Calculated properties

Calculations on orthorhombic perovskite bismuth indate in Pna2_1 with EV93 yield a calculated smallest direct gap of 3.520 eV. With DFT (PBEsol), we obtain for the Ta-Nb-Cr-Ru compound TaNbCrRu in P4mm an elastic constant C13 of 157.6 GPa, an elastic constant C33 of 445.1 GPa, an elastic constant C44 of 69.48 GPa, a Poisson's ratio (Hill average) of 0.332, a longitudinal speed of sound in a polycrystal of 5.638 km/s and a transverse speed of sound in a polycrystal of 2.825 km/s. With DFT (PBEsol), we obtain for the (11-20) surface of YH2Cl in P6/mmm (3.8 Å film) a surface energy of 0.48 J/m². With DFT-LDA, we obtain for Zr3Ni4As2Sb2 in I-42m (remark: doubtful: it includes the strain energy of another functional's geometry) an energy of formation of -0.63 eV per atom. With r2SCAN+SOC, we obtain for the (11-20) surface plane of Ta2WMoC4 (tantalum tungsten molybdenum carbide) in P3m1 (slab thickness = 7.4 Å) (remark: doubtful: it includes the strain energy of another functional's geometry) a surface energy of 3.18 J/m². With DFT-LDA, we obtain for a neutral N monovacancy (6-fold site) in Ca3MnN3 (calcium manganese nitride) in Cmcm (supercell size: 56 atoms) (remark: doubtful) a net spin moment of the cell of 0.989 μB. Calculations on the (11-20) surface plane of CaLaPd4Ge2 (calcium lanthanum palladium germanide) in P-6m2 (slab thickness = 10.9 Å) with DFT (r2SCAN) yield a mean distance to the nearest neighbour of 2.638 Å, a distance between the film's outermost nuclei of 8.702 Å and a shortest distance between two atoms of 2.488 Å. With DFT (PBEsol), we obtain for O-site N in double perovskite Ba2MgUO6 (sublattice concentration 1/18) a substitution energy of 5.26 eV. Calculations on the (101) surface plane of Sc-Ni-Cu compound ScNi2Cu4 in I4/mmm (slab thickness = 7.4 Å) with DFT (PBEsol) yield a work function of 4.78 eV. With DFT (r2SCAN), we obtain for the (100) surface plane of Ru-Rh-Pt compound Ru2Rh3Pt4 in C2/m (slab thickness = 5.5 Å) a work function of 4.97 eV. With DFT (r2SCAN), we obtain for the (001) surface plane of LaNiSnSi (lanthanum nickel tin silicide) in Cmcm (slab thickness = 4.3 Å) a work function of 4.09 eV. With DFT-LDA, we obtain for a sheet of RhTeCl in C2/m (1 layer) an electron affinity of 4.63 eV. Calculations on the (010) surface of Hf4Zr2CN5 in C2/m (14.5 Å film) with hybrid DFT (HSE06) yield a work function of 2.85 eV. Calculations on ZrSnS4 (zirconium tin sulfide) in Cm with DFT-LDA yield a calculated band gap of 0.16 eV. Calculations on the (001) surface plane of rutile hafnium dioxide in P4_2/mnm (slab thickness = 4.8 Å) with HSE06@PBE yield an ionization potential of 5.97 eV. With rVV10, we obtain for P substituting for Se (site 2 of 4) in TaPt3Se8 in P-3m1 (1 in 24) a density of states within about 0.4 eV of the Fermi level of 0.352 states/eV per atom.